Computed values

| compound | space group | system | theory | remark | result |
|---|---|---|---|---|---|
| LiMgCoPb | F-43m | - | r2SCAN | doubtful | volume 17.3 Å³ per atom |
| ordered InTe0.5Se0.5 | P6_3mc, No. 186 | - | PET-MAD-S 1.6+D3(BJ) (machine-learned potential) | - | bulk modulus B0 26 GPa |
| Ga7P5As2 | I-4m2, No. 119 | - | MACE-MPA-0+D3(BJ) (machine-learned potential) | - | formation enthalpy -0.38 eV atom⁻¹ |
| VCrB2 | C2/m | - | rSCAN | - | average DOS within approximately ±0.4 eV of the Fermi level 0.539 states/eV per atom |
| Al2Sc3Ga2N7 | I4mm | - | MACE-MPA-0 (machine-learned potential) | - | formation enthalpy -1.11 eV atom⁻¹ |
| K3TaSeTe3 | R3m | - | r2SCAN | - | calculated E_gap 1.61 eV |
| Nb6FeBi2 | P-62m | - | MACE-MPA-0 (machine-learned potential) | - | bulk modulus B0 166 GPa |
| AgRhSe2 | R-3m, No. 166 | - | HSE06 | - | calculated E_gap 0.43 eV |
| YFe2C6 | P6/mmm, No. 191 | at the lattice parameters of YFe2O6 | HSE06 | - | largest on-site spin moment 3.484 Bohr magnetons |
| Cs2RuCl5Br | I4mm, No. 107 | +1.5% uniaxial strain parallel to [100] | PET-OMat-S (machine-learned potential) | - | energy relative to the unstrained structure 0.301 meV per atom; σ (uniaxial, tension positive) 0.183 GPa |
| ordered Si0.5Sn0.5 | P3m1, No. 156 | - | B3LYP | doubtful: the result may have an error that comes from the set-up or the analysis | median of the optical transition energies 4.342 eV |
| Pb5HgS6 | C2/m, No. 12 | under biaxial strain of -1.6% in the (001) plane | HSE06 | - | effective mass of electrons 0.22 m_0 |
| CrAsS2 | C2/m, No. 12 | - | PBEsol+DMFT | - | calculated E_gap 0.00 eV |
| alpha-hexaboron monoxide | - | - | r2SCAN | - | formation enthalpy -0.75 eV atom⁻¹ |
| Nb3Ru5Cu4 | Pmmm, No. 47 | - | PBEsol | - | bulk modulus B0 243 GPa |
| Sc2GeSe4 | P-1, No. 2 | - | HSE06 | - | calculated E_gap 1.05 eV |
| CdAlAsTe | R3m, No. 160 | - | HSE06 | - | calculated minimum direct band gap 0.951 eV |
| Ag5Ge | R32, No. 155 | - | PBEsol | - | bulk modulus B0 113 GPa |
| SrIn | R-3m, No. 166 | optimized from the CuPt prototype | r2SCAN | - | ρ 4.588 g/cm³; mean NN distance 3.495 angstrom; a-axis length 4.026 angstrom; unit cell dimension c 15.66 angstrom; shortest interatomic distance involving In 3.495 angstrom |
| WV3S4Te4 | P-6m2, No. 187 | - | PBEsol+DMFT | - | largest persistent d-electron local moment in the paramagnet 0.798 Bohr magnetons; largest instantaneous d-electron local moment 2.026 Bohr magnetons; m*/m_band 1.565 |
| Li2BaNb2O7 | I4/mmm, No. 139 | - | HSE06 | - | calculated E_gap 3.00 eV |
| PtCo5Al6 | Cmmm, No. 65 | - | LDA | - | calculated E_gap 0.00 eV |
| LiNbRhAl | F-43m, No. 216 | - | PBEsol | without LO-TO splitting | maximum zone-center phonon frequency (no LO-TO splitting) 456 cm^-1 |
| ordered Mg0.5Cd0.5Cu2O3 | Pmm2, No. 25 | - | SevenNet-0 (machine-learned potential) | without LO-TO splitting | maximum zone-center phonon frequency (no LO-TO splitting) 521 cm^-1 |
| Hg2SSe | R3m | R3m order with 25% unlike pairs | HSE06 | - | calculated E_gap 0.00 eV |
| FeCo4Pt | P6/mmm, No. 191 | - | PET-OMat-S (machine-learned potential) | - | volume 12.0 Å³ per atom |
| KVS2O8 | C2/m | - | PET-OMat-S (machine-learned potential) | without LO-TO splitting | maximum zone-center phonon frequency (no LO-TO splitting) 1213 cm^-1 |
| TaPt4Se8Te2 | P3m1 | - | r2SCAN+D3(BJ) | - | volume 22.5 Å³ per atom |
| TiCo6Ge6 | P6/mmm, No. 191 | - | PET-OMat-S (machine-learned potential) | - | volume 13.0 Å³ per atom |
| ordered Hg0.75Zn0.25S | Amm2, No. 38 | - | LDA | without LO-TO splitting | maximum zone-center phonon frequency (no LO-TO splitting) 313 cm^-1 |
| CdMnO3 | I4/mcm | - | HSE06 | not the ground state | largest on-site spin moment 2.923 Bohr magnetons |
| PdPtCu2O4 | P2/m, No. 10 | - | r2SCAN | - | minimum distance from Pt to its nearest neighbors 1.922 angstrom; maximum first-shell bond length around platinum 1.922 angstrom |